Calculated properties

compound  symmetry  theory  electronic density of states near the Fermi level (within about 0.4 eV) [states/eV per atom]
ordered Ta0.5Nb0.5WSe4  P-6m2  LAK  0.348